HSE06 hybrid DFT run on orthorhombic strontium bismuth tantalate (space group Cmc2_1), Au interstitial (remark: a lower state may be missing; spin-orbit coupling matters here, and is left out; less sure for a partly filled d or f shell; an unsure finite-size correction; the host's gap is unsure; this method missed its lab check) finished: (+5/+3) CTL above the VBM = 0.85 eV, (+5/+3) CTL below the CBM = 2.91 eV
r2SCAN meta-GGA run on zinc oxide (ZnO), Mo on the Zn site, total magnetization (μB): 1 for q = +3, 2 for q = +2 (remark: this method missed its lab check) finished: (+3/+2) CTL above the VBM = 0.35 eV, (+3/+2) CTL below the CBM = 0.91 eV
r2SCAN meta-GGA run on 4H-silicon carbide, Ru on the Si site, hexagonal Si site, spin moment 1 μB in charge state +1 and 0 μB in charge state 0 (remark: this method missed its lab check) finished: (+1/0) CTL above the VBM = 0.46 eV, (+1/0) CTL below the CBM = 2.15 eV
DD-r²SCAN run on HZO (HfZrO4) (space group Pc), interstitial O, net magnetization 0 μB (q = +2), 1 μB (q = +1), metastable geometry for q = +2 (remark: one charge is never the lowest (negative U); the host itself traps this carrier about as well) finished: (+2/+1) CTL above the VBM = 0.58 eV, (+2/+1) CTL below the CBM = 5.75 eV
HSE06 hybrid DFT run on monoclinic zirconia, Fe on the Zr site, total magnetization (μB): 5 for q = +1, 4 for q = 0 (remark: the spin is unsure) finished: (+1/0) CTL above the VBM = 0.76 eV, (+1/0) CTL below the CBM = 4.53 eV
HSE06 hybrid DFT run on In4AsP3 (space group P-43m), Ni interstitial, ordered phase of the alloy (remark: a lower state may be missing; less sure for a partly filled d or f shell; this method missed its lab check) finished: (+1/0) CTL above the VBM = 1.00 eV, (+1/0) CTL below the CBM = 0.15 eV
r²SCAN with HSE06 band edges run on silicon carbodiimide nitride (Si2CN4) (space group Aea2), Ag on the C site (remark: less sure for a partly filled d or f shell; the host's gap may be too narrow) finished: (+1/0) CTL above the VBM = 1.24 eV, (+1/0) CTL below the CBM = 4.53 eV, (0/−1) CTL above the VBM = 2.13 eV, (0/−1) CTL below the CBM = 3.64 eV
HSE06 hybrid DFT run on zircon (ZrSiO4), Y on the Zr site next to N on the O site, most stable configuration of each charge state (remark: the pair may not be bound; not checked against measurements) finished: (0/−1) CTL above the VBM = 1.99 eV, ∂(ε(0/-1) − E_VBM)/∂P = 1 meV/GPa, shift per unit pressure of the (0/-1) trap depth measured from the conduction band edge, EC − ET = 26 meV/GPa
DD-r²SCAN run on anatase titanium dioxide (space group I4_1/amd), Co on the Ti site, total magnetization (μB): 4 for q = -1, 3 for q = -2 finished: (−1/−2) CTL above the VBM = 2.52 eV, (−1/−2) CTL below the CBM = 1.45 eV
G₀W₀@r²SCAN + r²SCAN relaxation energies run on Al3InAs4 (space group P-43m), Pd on the In site, ordered phase of the alloy (remark: less sure for a partly filled d or f shell; a charge may not be stable; an unsure finite-size correction; not converged with the cell's size; not checked against measurements) finished: (−2/−3) CTL above the VBM = 2.28 eV
rev-vdW-DF2 run on W atom at an interstitial site inside a suspended 2H-MoS2 monolayer (remark: the same atoms are lower as another defect; such values missed their lab check) finished: (+1/0) CTL above the VBM = 0.12 eV, (+1/0) CTL below the CBM = 1.60 eV, (+1/0) charge transition level relative to the vacuum level = -6.04 eV, (0/−1) CTL above the VBM = 2.02 eV, (0/−1) CTL below the CBM = -0.30 eV, (0/-1) charge transition level relative to the vacuum level = -4.14 eV
r2SCAN meta-GGA run on interstitial O in a-InGaZnO4 at a reduced density of 5.24 g/cm³, where the defect of charge 0 is a peroxide species, each O coordinated to Ga and Zn, the first at 1.89 and 2.11 Å, the second at 1.93 and 2.18 Å, respectively (remark: a learned potential made the glass; not checked against measurements, and a related check on crystals missed; one site in one model; includes a lasting rearrangement of the glass) finished: (0/−2) CTL above the VBM = 0.34 eV
r²SCAN+rVV10 with HSE06 band edges run on CdMg3Te4 (space group P-43m), N interstitial, ordered phase of the alloy (remark: a lower state may be missing; spin-orbit coupling matters here, and is left out; a charge may not be stable; an unsure finite-size correction; the host's gap may be too narrow) finished: (−1/−3) CTL above the VBM = 2.65 eV, (−1/−3) CTL below the CBM = 0.11 eV
HSE06 hybrid DFT run on bixbyite indium oxide, Sn on the In site next to Mg on the In site, most stable configuration of each charge state (remark: not checked against measurements) finished: (+1/0) CTL above the VBM = 0.51 eV, ∂(ε(+1/0) − E_VBM)/∂P = -4 meV/GPa, shift per unit pressure of the (+1/0) trap depth measured from the conduction band edge, EC − ET = 42 meV/GPa
HSE06 hybrid DFT run on substitutional nitrogen impurity (N_O) in amorphous In-Ga-Zn-O of composition In:Ga:Zn = 3:1:1, O site, original bond lengths 1.92 Å (Zn), 2.06 Å (In), 2.08 Å (In) (remark: a learned potential made the glass; not checked against measurements, and a related check on crystals missed; one site in one model; includes a lasting rearrangement of the glass) finished: (+1/−1) CTL above the VBM = 1.70 eV
HSEsol run on low quartz (silica), As on the Si site next to Al on the Si site, most stable configuration of each charge state (remark: its two charges lie on unlike sites or axes; not checked against measurements) finished: (+1/0) CTL above the VBM = 0.40 eV, ∂(ε(+1/0) − E_VBM)/∂P = 18 meV/GPa, shift per unit pressure of the (+1/0) trap depth measured from the conduction band edge, EC − ET = 86 meV/GPa
HSE06 hybrid DFT run on Al2SbAs (space group P-4m2), interstitial P, an ordered alloy (remark: a lower state may be missing; spin-orbit coupling matters here, and is left out; this method missed its lab check) finished: (+1/0) CTL above the VBM = 0.45 eV, (+1/0) CTL below the CBM = 0.89 eV, (0/−1) CTL above the VBM = 0.74 eV, (0/−1) CTL below the CBM = 0.60 eV
DD-r²SCAN run on monoclinic hafnium oxide (space group P2_1/c), vacancy on the O sublattice next to S on the O site, on O bonded to 3 Hf at 2.08 Å on average and O bonded to 3 Hf at 2.08 Å on average, magnetization 0 μB per cell at charge 0 and 1 μB per cell at charge -1, not the lowest-energy form at charge 0 (remark: one charge is never the lowest (negative U)) finished: (0/−1) CTL above the VBM = 5.83 eV, (0/−1) CTL below the CBM = 0.75 eV
G₀W₀@r²SCAN + r²SCAN relaxation energies run on boron nitride (BN) (space group F-43m), Si interstitial (remark: a lower state may be missing; the guest may have taken a host atom's site; an unsure finite-size correction; the host's gap may be too narrow; not converged with the cell's size; not checked against measurements) finished: (+4/+2) CTL above the VBM = 1.75 eV, (+2/+1) CTL above the VBM = 3.03 eV
HSE06 hybrid DFT run on Ge4SeS3 (space group P-1), P on the Se site, ordered phase of the alloy (remark: may be too deep; not checked against measurements) finished: (0/−1) CTL above the VBM = 0.19 eV, (0/−1) CTL below the CBM = 1.45 eV
DD-r²SCAN run on wurtzite GaN (space group P63mc), Mn on Ga's site next to Sn on Ga's site, in its lowest form at each charge (remark: not checked against measurements) finished: (+1/0) CTL above the VBM = 1.43 eV, ∂(ε(+1/0) − E_VBM)/∂P = 15 meV/GPa, shift per unit pressure of the (+1/0) trap depth measured from the conduction band edge, EC − ET = 23 meV/GPa
HISS run on α-Al2O3 (space group R-3c), Si on Al's site next to interstitial H, net spin 1 μB at charge -1 and 0 μB at charge -2, in a metastable form at charge -1 (remark: it has rearranged away from the named sites; this method missed its lab check) finished: (−1/−2) CTL above the VBM = 7.22 eV, (−1/−2) CTL below the CBM = 2.22 eV
r²SCAN with HSE06 band edges run on Zn4SeS3 (space group P-43m), Ce on Zn's site, an ordered alloy (remark: less sure for a partly filled d or f shell; the host's gap may be too narrow; not checked against measurements) finished: (+1/0) CTL above the VBM = 2.80 eV, (+1/0) CTL below the CBM = 0.23 eV
r²SCAN+rVV10 + spin-orbit coupling run on an adatom of Pd on free-standing monolayer 1T-SnSe2 (remark: depends on the cell's size; the adatom has sunk in, nearly as a split interstitial; such values missed their lab check) finished: (+2/+1) CTL above the VBM = -0.55 eV, (+2/+1) CTL below the CBM = 1.63 eV, (+2/+1) charge transition level relative to the vacuum level = -6.85 eV
HSE06 hybrid DFT run on zinc-blende ZnSe (space group F-43m), vacancy of Se, net spin 0 μB at charge +2 and 1 μB at charge +1 (remark: one charge is never the lowest (negative U)) finished: (+2/+1) CTL above the VBM = 1.89 eV, (+2/+1) CTL below the CBM = 0.53 eV
HSE06 hybrid DFT run on beta-gallium oxide, Ge on the Ga site next to Be on the Ga site, most stable configuration of each charge state (remark: not checked against measurements) finished: (+1/0) CTL above the VBM = 0.86 eV, ∂(ε(+1/0) − E_VBM)/∂P = -7 meV/GPa, shift per unit pressure of the (+1/0) trap depth measured from the conduction band edge, EC − ET = 53 meV/GPa
HSE06 hybrid DFT run on silicon (Si), substitutional Ga atom next to a substitutional Au atom, total magnetization (μB): 1 for q = +1, 2 for q = 0 (remark: the spin is unsure) finished: (+1/0) CTL above the VBM = 0.19 eV, (+1/0) CTL below the CBM = 0.95 eV
r2SCAN meta-GGA run on aluminum nitride (AlN), P on the Al site, net magnetization 1 μB (q = +1), 0 μB (q = 0), metastable geometry for q = +1 (remark: one charge is never the lowest (negative U); this method missed its lab check) finished: (+1/0) CTL above the VBM = 2.69 eV, (+1/0) CTL below the CBM = 2.21 eV
DD-r²SCAN run on gallium phosphide (GaP), vacancy on the P sublattice, total magnetization (μB): 0 for q = +3, 1 for q = +2 (remark: one charge is never the lowest (negative U)) finished: (+3/+2) CTL above the VBM = 0.24 eV, (+3/+2) CTL below the CBM = 2.11 eV
DD-RSH-CAM run on rhombohedral barium titanate, Nb on the Ba site (remark: less sure for a partly filled d or f shell) finished: (+3/+2) CTL above the VBM = 3.02 eV, (+3/+2) CTL below the CBM = 2.17 eV, (+2/+1) CTL above the VBM = 3.94 eV, (+2/+1) CTL below the CBM = 1.25 eV
r²SCAN with HSE06 band edges + a polaron self-interaction correction run on YAG (YAG), Pb on the Y site (remark: spin-orbit coupling matters here, and is left out; may be too deep; a charge may not be stable; the host's gap may be too narrow; this method missed its lab check) finished: (0/−1) CTL above the VBM = 2.87 eV, (0/−1) CTL below the CBM = 3.39 eV
r2SCAN meta-GGA run on magnesium interstitial in amorphous Y2O3, mean of per-cell minimum-energy sites (remark: not checked against measurements; a learned potential made the glass; charge or spin leaves the guest in some cells; a charge between them is left out, as it didn't stay on the guest) finished: (+2/0) CTL above the VBM = 3.75 eV